According to MACE-MPA-0 (machine-learned potential), AsBaLuO6Sr in F-43m (remark: doubtful: the cell and its end members may not have kept one structure) has a ΔH_mix relative to Ba2LuAsO6 (Fm-3m) and Sr2LuAsO6 (Fm-3m) of 5.901 meV per atom.